Task: estimate the RPBE//rev-vdW-DF2 result for H adatom on Rh(211) precovered with 20.6 Si atoms per nm² (slab area 1.07 × 10⁻¹⁴ cm² per cell) (remark: the same calculation in rev-vdW-DF2 missed its lab check on clean surfaces; the surface itself rearranges; the layer rearranges into a lower form than its reference).
Answer: formation energy (against H2(g)) -0.26 eV and change in adsorption energy from the clean surface (positive if weaker) 0.17 eV